Simulation summary

1. Nb2Ba2O7 (C2/m), 300 K: DFT (r2SCAN) lattice thermal conductivity along the a axis 2.6 W m⁻¹ K⁻¹, lattice thermal conductivity along the b axis 1.5 W m⁻¹ K⁻¹, lattice part of the thermal conductivity along c 1.8 W m⁻¹ K⁻¹